diamond cubic Si, Pt-Se pair (PtSi–SeSi), charge 0, spin 1, about C3v symmetry, nucleus: Si with 4 Si at 2.36 Å, 7.7 Å from the atom with the most spin, mean of 6 alike by DFT-HSE06 (remark: the ground state is unsure; sensitive to the k-mesh; rough, as it's sensitive to the k-mesh; the isotropic part lacks core polarization) -> ²⁹Si principal hyperfine coupling constant (smallest in magnitude) -3.15 MHz, intermediate-magnitude principal value of the ²⁹Si hyperfine tensor -3.24 MHz, ²⁹Si A-tensor eigenvalue of greatest magnitude -5.64 MHz
4H-SiC (space group P6$_{3}$mc, no. 186), complex formed by a Cl dopant on a C site and a vanadium dopant on a Si site, 4H polytype, charge 0, spin 1, on the quasi-cubic site of C and the quasi-cubic site of Si, about Cs symmetry, nucleus: Si with 4 C at 1.84 to 1.90 Å, 3.17 Å from the atom with the most spin, mean of 2 alike by DFT-HSE06 (remark: the isotropic part lacks core polarization) -> ²⁹Si principal hyperfine coupling constant (smallest in magnitude) -5.49 MHz, intermediate-magnitude principal value of the ²⁹Si hyperfine tensor -6.02 MHz, ²⁹Si A-tensor eigenvalue of greatest magnitude -7.56 MHz